ZnPdF6 in R-3 by DFT (r2SCAN) -> computed minimum direct energy gap 2.15 eV
MgGaO(BO3) in Pnma by phonons at Γ and the response to a field (r²SCAN) -> static dielectric constant εs (AMSET input) 9.6, effective polar optical phonon energy 71 meV
intermetallic Hf2Pt in No. 139 by DFT (r2SCAN) -> rms group velocity of electrons at the Fermi energy 6.73 10⁵ m/s, unscreened plasma frequency along a 5.37 eV, unscreened plasma frequency along b 5.37 eV, c-axis plasma frequency 5.22 eV
GaSI in Pca21 by r²SCAN+rVV10 -> average volume per atom 30.3 Å³/atom
KAg2AsO4 in I-42m by DFT (r2SCAN) -> total magnetic moment per atom 0.00 μB/atom
Ba2InO3I in P4/nmm by phonons at Γ and the response to a field (r²SCAN) -> static dielectric constant εs (AMSET input) 17.9, effective polar optical phonon energy 32 meV
palladium tin antimonide Pd6SnSb in No. 123 by Meep, on r²SCAN -> wire-grid polarizer extinction ratio at 365 nm 21.1 dB, transmission of the wire grid at 365 nm 64 %
intermetallic Na2Pd4Ga3 in No. 64 by DFT (r2SCAN) -> resistivity ρ at 300 K 26.9 μΩ cm
LiNdOTe in No. 129 by r²SCAN+rVV10 (remark: 4f moments left out) -> total magnetic moment per atom 0.00 μB/atom
intermetallic ErFe6Al6 in No. 71 by r²SCAN+DMFT at 600 K with a fixed double counting, paramagnetic, with an assumed rate for phonons -> ρ_DMFT(600 K) 134 μΩ cm, DFT+DMFT thermopower S(600 K) -0.1 uV/K
Zr3GeO8 in No. 121, (112)-oriented surface by DFT (r2SCAN) -> E_surf 1.52 J m⁻²
Ba3Lu2O5Te in P4/mmm by r²SCAN with the gap of HSE06, with independent particles -> largest principal refractive index in the long-wavelength limit 2.19, effective single-oscillator energy 7.0 eV
DyAlCO in No. 186 by hybrid DFT (HSE06) (remark: 4f levels left out) -> computed Eg 2.13 eV
Zr3C2 in R-3m by r²SCAN+rVV10 -> average volume per atom 15.6 Å³/atom
tin iridium telluride SnIrTe in No. 14 by r²SCAN+rVV10 -> average volume per atom 22.5 Å³/atom
intermetallic Nd2Co3Al9 in No. 63, (310)-oriented surface, non-spin-polarized by DFT (r2SCAN) -> E_surf 1.61 J m⁻²
intermetallic YInSn2 in No. 65 by DFT (r2SCAN) -> E_f -0.45 eV atom⁻¹
titanium tantalum carbide TiTa2C in No. 65 by DFT (r2SCAN) -> middle principal plasma frequency normalised by the highest 0.57, solar absorptance αs (flat surface) 44 %, T_vis (daylight, 200 nm thick film) 0.00 %, −ε1/ε2 at 555 nm 0.00, R at 555 nm 51 %, reflectance contrast between polarisations at 555 nm 3 points
Ag2HgSnTeS3 in No. 8 by HSEsol -> average volume per atom 25.7 Å³/atom
intermetallic Rh2FeAl in No. 225, (111)-oriented surface by DFT (r2SCAN) -> E_surf 2.45 J m⁻²
ZrVO3 in R3c by r²SCAN+U -> phonon mean free path at 50% cumulative lattice thermal conductivity at 300 K (BTE, r2SCAN+U) 65.8 nm, four-phonon scattering fraction for heat-carrying modes at 300 K from the Boltzmann transport equation with r2SCAN+U 3.0 %
strontium zinc oxide Sr2Zn3O5 in No. 71 by HSE06 with spin-orbit coupling where it matters, averaged at 300 K, over all directions -> average hole effective mass (HSE06) 1.31 m₀
strontium niobium oxide Sr3Nb2O8 in No. 148 by r²SCAN+rVV10 -> modulus of rigidity 34 GPa, Young's modulus E 91 GPa
intermetallic LaHgAl in No. 12 by DFT (r2SCAN) -> computed Eg 0.00 eV
tin tantalum oxide SnTaO3 in No. 5 by Boltzmann equation in r²SCAN (remark: without scattering by electrons) -> κL,max/κL,min at 300 K (r2SCAN, BTE) 1.82, lattice thermal conductivity along the least conductive direction at 300 K (BTE, r2SCAN) 2.17 W m⁻¹ K⁻¹, r²SCAN-calculated mean κph at 300 K 3.3 W m⁻¹ K⁻¹
yttrium nickel gallium silicide Y2Ni4GaSi3 in No. 115 by DFT (r2SCAN) -> total magnetic moment per atom 0.00 μB/atom
scandium rhodium germanide ScRhGe in No. 189 by r²SCAN, with independent particles -> film extinction coefficient at 365 nm 2.71, refractive index n of the film at 365 nm 2.44
palladium sulfide Pd4S in No. 114 by DFT (r2SCAN) -> current spin polarisation (positive for majority spin) 0.00 %, smallest principal value of the plasma frequency tensor 2.07 eV, free-carrier plasma frequency along the direction where it is highest 2.88 eV, ρλ 21.5 10⁻¹⁶ Ω m², ρλ figure of merit along the optimum axis 18.1 10⁻¹⁶ Ω m², resistivity × electron MFP, worst axis 34.2 10⁻¹⁶ Ω m²
magnesium mercury telluride Mg3HgTe4 in No. 121 by TASK -> computed direct–fundamental bandgap difference (TASK) 0.00 eV
SrPbGeO4 in P212121 by hybrid DFT (HSE06) -> average volume per atom 15.8 Å³/atom
titanium aluminum boride Ti2AlB2 in No. 65 by isotropic Eliashberg theory in r²SCAN -> superconducting Tc within the isotropic approximation to Eliashberg theory 0.0 K
calcium scandium ruthenium oxide Ca2ScRuO6 in No. 14 by DFT (r2SCAN) -> ρ_calc 4.52 g cm⁻³, decomposition energy (negative if stable) -34 meV per atom, atomization energy per atom 5.92 eV atom⁻¹